OH-terminated α-cristobalite SiO2(101) with 4.9 single Si-OH groups per nm², band of the Hf-N stretch of N bonded to two C and Hf (mixed with the skeletal bend at N bonded to two C and Hf; rock of CH3 bonded to N; 2 modes per cell) at the reacting site after the step Ge-O-H* + Hf(NMe2)4 → Ge-O-Hf(NMe2)3* + HNMe2 (earlier: GeCl4 binds at O-H and loses Cl as HCl, then H2O replaces the grafted group's Cl with OH, releasing HCl (three times)), 1.6 nm² cell; r2SCAN+rVV10 (remark: the product may have lower forms); avg. bond length (stretching bonds): 2.063 Å; longitudinal interatomic force constant (Cartesian IFC) of the bond: 15.3 eV/Å²; participation of the named motion in the band: 38 %